Simulation summary

low-density non-crystalline InGaZnO4 (mass density 4.75 g/cm³), O atom (neighbours Zn at 1.85 Å (which has 3 O), Zn at 1.93 Å (4 O), In at 2.04 Å (4 O); 2.91 Å from the defect) at an O vacancy (charge 0; the missing O was bonded to 1 In and 1 Ga; nearest metals In at 1.6 Å, Ga at 1.6 Å, In at 3.2 Å, Zn at 3.6 Å and Ga at 3.8 Å) | HSE06 ΔSCF on r²SCAN geometries (remark: not checked against measurements; a learned potential made the glass) | core-level O 1s binding-energy shift (relative to its element's mean in the defect-free film) 0.45 eV